compound & symmetry & theory & result \\
\hline
KMnF4 & Cmc21 & r2SCAN+U & D_calc 3.24 g/cm^3 \\
β-V2O(PO4) & I41/amd & r2SCAN+U & D_calc 3.92 g/cm^3; signed distance to the hull of all other phases (positive above) -40 meV atom⁻¹; density of states at the Fermi energy 0.06 per eV per atom \\
YCo3 & Cmcm & DFT-r2SCAN & D_calc 6.99 g/cm^3; E_coh per atom 4.62 eV atom⁻¹; density of states at the Fermi energy 0.858 per eV per atom \\
AcCdInO4 & Pnma & DFT-r2SCAN & D_calc 7.52 g/cm^3; signed distance to the hull of all other phases (positive above) 75 meV atom⁻¹; E_coh per atom 4.90 eV atom⁻¹ \\